At the HISS + one-dimensional multiphonon theory with HSE06 coupling level, a complex of a substitutional In impurity at the Ga site and a N-site vacancy in gallium nitride (net spin moment: 0 μB for charge +3, 1 μB for charge +2) (remark: the repulsion is overstated; depends on where the coupling is taken; such values missed their lab check badly, and real capture can be far faster) shows a direct multiphonon-emission cross section for valence-band hole capture at 300 K, q = +2 of 5.2e-21 cm².
At the B2GP-PLYP-D3(BJ)//ωB97X-D3(BJ) level, the gas-phase dissociative electron attachment e⁻ + MoCp2(NH2) → MoCp2⁻ + NH2 (remark: not checked against measurements) shows a thermodynamic energy threshold E$_{thr}$ at 0 K of 1.70 eV.
According to DFT-PBEsol, nickel (Fm$\bar{3}$m) (pure shear stress on the (111) plane in the [11$\bar{2}$] direction) has a cell magnetic moment M$_{tot}$ (1 atoms, 0% shear strain) of 0.62 Bohr magnetons, a cell magnetic moment M$_{tot}$ (1 atoms, 1.4% shear strain) of 0.62 Bohr magnetons, a cell magnetic moment M$_{tot}$ (1 atoms, 3.5% shear strain) of 0.62 Bohr magnetons, a cell magnetic moment M$_{tot}$ (1 atoms, 7% shear strain) of 0.62 Bohr magnetons, a cell magnetic moment M$_{tot}$ (1 atoms, 10.5% shear strain) of 0.62 Bohr magnetons and a cell magnetic moment M$_{tot}$ (1 atoms, 12.2% shear strain) of 0.61 Bohr magnetons.
According to r2SCAN ΔSCF on r2SCAN+rVV10 geometries, a Nb atom (in C16H41N4Nb; bonded to 4 N, and to O of the surface) of reacted Nb(NtBu)(NEt2)3 (turned into C16H41N4Nb (with H2 from the slab, on O)) on (101) surface of α-cristobalite SiO$_{2}$ with a single-silanol density of 4.9 nm⁻² (coverage 0.61 × 10¹⁴ cm⁻²) (remark: its lab check passed, but had no case like this; its calibration, in a metal, may not carry over; other products may be lower; less sure for a transition metal in a compound) has a binding energy E$_{b}$ of the niobium 3d5/2 level with respect to the vacuum level of the surface without adsorbates (calibrated to one measured line) of 211.41 eV.